{"formula": "tetragonal CaAl₂Te₄", "sg": "P4/nbm", "xc": "GGA-PBEsol", "minimum optical phonon frequency ω_min at the Γ point (imaginary modes negative) [cm-1]": 50.77}
{"formula": "monoclinic Sb₄Te₄SeS", "sg": "P2/m", "xc": "r2SCAN+rVV10", "remark": "without LO-TO splitting", "highest Γ-point phonon frequency [cm-1]": 187}
{"formula": "B2 CoAl", "sg": "Pm3̄m", "xc": "PET-MAD-S 1.6 (machine-learned potential)", "cell volume per atom [Å³ per atom]": 11}
{"formula": "Nb2PdSi2", "sg": "Immm", "case": "+0.75% uniaxial strain along [100]", "xc": "r2SCAN-L", "cell volume per atom [Å³ per atom]": 15}
{"formula": "cubic ZrRuZnIn", "sg": "F4̄3m", "case": "fixed ZrCoZnIn cell", "xc": "MS2", "mean density of states in a window of roughly ±0.2 eV centred on E_F [states/eV per atom]": 0.804, "avg. Fermi velocity v_F [10⁵ m/s]": 3.224}
{"formula": "SrLi2O2", "sg": "I41/amd", "xc": "GGA-PBEsol", "heat of formation [eV atom⁻¹]": -2.1}
{"formula": "CaCuGa2Ge", "sg": "I4mm", "xc": "GGA-PBEsol", "intrinsic resistivity at 300 K [micro-ohm cm]": 11}
{"formula": "BaZn2Ge2", "sg": "I4/mmm", "xc": "mBEEF", "computed electronic band gap [eV]": 0.0}
{"formula": "tetragonal MgZn₂WP₄", "sg": "I4̄2m", "xc": "HSE06 hybrid DFT", "computed electronic band gap [eV]": 0.0}
{"formula": "tetragonal K₃Zn₂F₇", "sg": "I4/mmm", "case": "+2.4% (100) biaxial strain, out-of-plane dimension fixed", "xc": "GGA-PBEsol", "static dielectric constant ε_0": 11}
{"formula": "CaZn2PBr3", "sg": "Pm", "xc": "r2SCAN meta-GGA", "static dielectric constant ε_0": 10}
{"formula": "orthorhombic BaCu₄Sb₂", "sg": "Cmmm", "xc": "r2SCAN+SOC", "mean density of states in a window of roughly ±0.2 eV centred on E_F [states/eV per atom]": 0.370}